Calculated properties

Calculations on the (100) NaCl-type scandium monoxide surface with GGA-PBE yield a work function Φ of 2.08 eV.
Calculations on the (0001) surface of Ti3As2S6 [R-3m] with r2SCAN+rVV10 yield a work function Φ of 5.29 eV.
Calculations on the (110) surface of PtTl2 [I4/mcm] with GGA-PBE yield a work function Φ of 3.71 eV.
With GGA-PBE, we obtain for the (110) Ni3VS4 surface [P-43m, No. 215] (another cut, no spin) a work function Φ of 5.30 eV.